Calculated properties

RPBE ΔSCF on r2SCAN+rVV10 geometries gives a surface Ir atom (bonded to 9 Ir, and to W of the adsorbate; 0.3 Å above the adsorbate-free surface's top heavy atom) beside the adsorbed product of the step WF5* → WF4* + F* (earlier: WF6 dissociates at its bond to F) on bare Ir(111) slab (at a coverage of 0.98/nm²) (remark: its lab check passed, but had no case like this; the product may have lower forms) an Ir 4f7/2 core-level binding energy (CLBE, Fermi-level reference, aligned to one measured peak) of 60.91 eV and a ΔE_B(Ir 4f7/2) relative to the substrate line of 0.10 eV.